crystal & system & theory & remark & result \\
\hline
alpha-quartz silica & vacant O site (Va_O), in its lowest form at each charge & DD-r2SCAN & not checked against measurements & algebraically smallest eigenvalue of P_ij, the elastic dipole tensor, in the 0 charge state (positive if the crystal expands) -9.5 eV; P_2 (q = 0), elastic dipole tensor eigenvalue with P_1 ≤ P_2 ≤ P_3 (positive for expansion) 0.4 eV; maximum eigenvalue of the elastic dipole tensor P_ij for q = 0 (positive = expansive) 2.3 eV \\
hexagonal lanthana & interstitial Ag atom (Agᵢ), in the lowest form on its migration path & DFT (PBEsol) & not checked against measurements & P_min (q = +1, E_F at VBM), lowest principal value of the elastic dipole tensor P_ij (P > 0 for expansion) 8.0 eV; intermediate principal value of the force dipole tensor (elastic dipole, positive for dilation of the crystal) in the +1 charge state, E_F at the valence band top 9.3 eV; largest principal value of the elastic dipole tensor in charge state +1 with the Fermi level at the VBM (positive for lattice expansion) 9.3 eV \\